Calculated properties

r2SCAN molecular dynamics gives the recoil ejection of Cl from the surface of reconstructed clean monoclinic HfO2(001) in which each replaced O then gave way to 2 Cl, at 0.9 per nm² (one trajectory with 6.837 eV imparted along the outward normal to the topmost atom, Cl, held to the surface by 1 Cl-Hf bond, 1.06 nm² surface cell at 0 K) (remark: the fragment may still share charge with the slab where its flight was stopped) a magnetic moment within the Cl's atomic spheres (at 8.82 fs) of 0.00 μB, a magnetic moment within the Cl's atomic spheres (at 18.62 fs) of 0.00 μB, a magnetic moment within the Cl's atomic spheres (at 27.73 fs) of 0.00 μB, a magnetic moment within the Cl's atomic spheres (at 39.95 fs) of 0.00 μB, a magnetic moment within the Cl's atomic spheres (at 53.72 fs) of 0.00 μB and a magnetic moment within the Cl's atomic spheres (at 69.08 fs) of 0.00 μB.

DFT (PBEsol) gives the band of the rock of CH3 bonded to C (the 4th highest in wavenumber of 5 such; one mode per cell) at the reacting site after the step O-SiMe3* + [AlMe2(OiPr)]2 → O-Al2Me3(OiPr)2* + SiMe4 (earlier: SiMe3(NMe2) binds at O-H and loses NMe2 as HNMe2) on low-cristobalite SiO2(101) (single-silanol coverage: 4.9 nm⁻²) (1.6 nm² surface cell) (remark: such values missed their lab check in r2SCAN+rVV10; the product may have lower forms) a harmonic wavenumber of 498 cm-1.